First-principles data

- monoclinic Ag2 Mg3 Y2 (C2/m, No. 12): DFT (r2SCAN) cell volume per atom 23 Å³ per atom
- monoclinic Hf4 In3 N3 Sc2 (C2/c, No. 15): DFT (r2SCAN) cell volume per atom 17 Å³ per atom
- triclinic Br6 K2 Rb1 Ti1 (P1, No. 1): r2SCAN+U+rVV10 n(Br 4p) per atom summed over filled states 5.6, VBM-referenced center of mass of the occupied Br 4p partial DOS -2.13 eV
- rhombohedral Ca3 Pt1 Zn8 (R-3m, No. 166): DFT (r2SCAN) position of the reflectivity dip 670 nm, reflectivity at the dip 64 %
- monoclinic C6H6ClN (P2_1/c, No. 14): r2SCAN+rVV10 main component V_zz of the EFG tensor at N -9.63 ×10²¹ V/m², N quadrupolar asymmetry parameter η_Q 0.30, absolute value of the nuclear quadrupole coupling constant of nitrogen 4.76 MHz, highest NQR transition frequency for N 3.93 MHz, main component V_zz of the EFG tensor at Cl 34.5 ×10²¹ V/m², Cl quadrupolar asymmetry parameter η_Q 0.02
- rhombohedral Ac1 Cs1 I6 Tl2 (R3, No. 146): r2SCAN+rVV10 n(Ac 5f) per atom summed over filled states 0.5, VBM-referenced center of mass of the occupied Ac 5f partial DOS -2.31 eV, n(I 5p) per atom summed over filled states 5.3, VBM-referenced center of mass of the occupied I 5p partial DOS -1.47 eV
- orthorhombic Ni3 P1 (Pnma, No. 62): DFT (r2SCAN) distance between the nearest nickel and phosphorus atoms 2.21 Å
- tetragonal As2 Ca1 Ir1 Rh1 (I-4m2, No. 119): DFT (r2SCAN) real permittivity ε′ at 633 nm 3.4, imaginary part of the dielectric constant at a wavelength of 633 nm 14